Computed values

Crystal  Space group  System  Theory  Density of states within about 0.4 eV of the Fermi energy [states/eV per atom]
BaSrPt₂As₂  #164  lutetium atom occupying a barium lattice site, 1 of 4 replaced  PBE  0.446